{"compound": "Pd3AgCu2 intermetallic", "space_group": "P-3m1", "system": "(10-10) surface plane, slab thickness = 9.4 Å", "method": "EAM (force field)", "γ_surf [J/m2]": 1.5}
{"compound": "In5GaP6 (indium gallium phosphide)", "space_group": "Cm", "system": "neutral vacant In site (Va(In)) (site 3 of 5), vs. pure elements, 36 atoms/cell", "method": "r2SCAN+D3(BJ)", "defect formation energy [eV]": 4.9}